Calculated properties

| crystal | symmetry | method | V/N [Å³ per atom] |
|---|---|---|---|
| ordered Sn<sub>0.75</sub>Si<sub>0.25</sub>O<sub>2</sub> | C2/m | DFT (PBE) | 11.3 |